DFT results

| Formula | Space group | Case | Theory | Remark | Surface energy σ [J m-2] | measured |
|---|---|---|---|---|---|---|
| SiGeO4 | P21 | (100) surface, 13.2 Å film | DFT (PBEsol) | doubtful: it includes the strain energy of another functional's geometry | 1.58 | - |
| face-centered cubic Zr | - | (1 1 1) surface plane, film 5.1 angstroms in thickness | DFT (PBEsol) | - | 1.66 | Zr (α (hcp), P63/mmc): mean surface energy = 1.9 J/m² |
| rutile SnO2 | P42/mnm | (100) surface, 9.5 Å film | PBE+D3(BJ) | doubtful: it includes the strain energy of another functional's geometry | 1.46 | - |
| RuNiSi4 | P4/mmm | (101) surface, 12.8 Å film | PET-OMat-S (machine-learned potential) | - | 1.03 | - |
| iron boride (FeB) | Cmcm | (0 0 1) surface plane, film 5.9 angstroms in thickness | r2SCAN meta-GGA | doubtful: it includes the strain energy of another functional's geometry | 3.04 | - |
| yttrium aluminum indium nitride (YAlInN₃) | P3m1 | (11-20) surface plane, film 8.1 angstroms in thickness | DFT (PBE) | doubtful: it includes the strain energy of another functional's geometry | 1.67 | - |
| tantalum niobium tungsten oxide (TaNbW₂O₈) | Cmm2 | (0 1 0) surface plane, film 7.0 angstroms in thickness | DFT (PBE) | doubtful: it includes the strain energy of another functional's geometry | 1.20 | - |
| Au-Ag compound AuAg₃ | R-3m | (11-20) surface plane, film 8.6 angstroms in thickness | BLYP | doubtful: it includes the strain energy of another functional's geometry | 0.66 | - |
| SnGeO4 | Cmmm | (100) surface, 9.8 Å film | DFT (PBE) | - | 1.03 | - |
| TaTiCN | R3m | (11-20) surface plane, film 7.7 angstroms in thickness | DFT (PBE) | doubtful: it includes the strain energy of another functional's geometry | 3.08 | - |
| Ni3Sn4 | C2/m | (001) surface, 15.0 Å film | DFT-LDA | doubtful: it includes the strain energy of another functional's geometry | 1.34 | - |
| double perovskite InAgCs₂F₆ | Fm-3m | (1 1 0) surface plane, film 12.7 angstroms in thickness | DFT (PBEsol) | - | 0.30 | - |